PBEsol+D3(BJ) gives substitutional Au on the Cd site (AuCd) in CdSiP2 in I-42d, tetragonal (1-in-10 replacement) (remark: doubtful: it includes the strain energy of another functional's geometry) a substitutional energy of 0.8 eV.
r²SCAN+SOC gives a neutral Ga-on-Cu antisite defect (GaCu) in Pt2CuGa in I4/mmm, tetragonal (32-atom supercell) an electronic density of states near the Fermi level (within about 0.4 eV) of 0.240 states/eV per atom.
r²SCAN+SOC gives La2Zn2Al3 in Cmcm, orthorhombic an E_f of -0.4 eV atom⁻¹.
MS-B86bl gives a (100)-oriented surface of LaIr2Al2 in P4/nmm, tetragonal (film 8.5 angstroms in thickness) (remark: doubtful: it includes the strain energy of another functional's geometry) a γ_surf of 1.6 J m⁻².